DFT results

1. (101)-oriented tetragonal MgNi<sub>2</sub>O<sub>4</sub> surface in I4<sub>1</sub>/a, tetragonal, top layer 2 O, then Mg and, on the other side, top layer 2 O, then 3 Ni: r2SCAN averaged surface energy E<sub>surf</sub> 1.78 J/m2, average isotropic surface stress (positive = tensile) 2.2 N/m